NbMo4 [Fmmm], (010) surface, 6.7 Å film / DFT-LDA / near-Fermi-level density of states (DOS, window half-width ≈ 0.2 eV) 1.003 states/eV per atom